Computed values

Q: What does DFT-r2SCAN give for amorphous Co77B15Nb8 (remark: a learned potential made the glass)?
A: The density is 8.505 g/cm³, the mean coordination is 12.2, the mean bond length is 2.467 Å and the formation energy is 0.0389 eV/atom.

Task: estimate the DFT-r2SCAN result for Co–Fe–B metallic glass (39 at.% Co, 33 at.% Fe and 28 at.% B) (remark: a learned potential made the glass).
Answer: density 7.660 g/cm³, mean coordination 12.0, mean bond length 2.392 Å and formation energy -0.0201 eV/atom

Task: estimate the DFT-HSE06 result for a-Si0.545Al0.405Y0.05Ox (remark: a learned potential made the glass).
Answer: calculated gap with tail states 5.81 eV

Task: estimate the r2SCAN+rVV10 result for a-Ge–Te–Se (15 at.% Ge, 78 at.% Te and 7 at.% Se) (remark: a learned potential made the glass).
Answer: density 5.459 g/cm³, Young's modulus 19.5 GPa, mean coordination 2.43, mean bond length 2.706 Å and formation energy 0.0617 eV/atom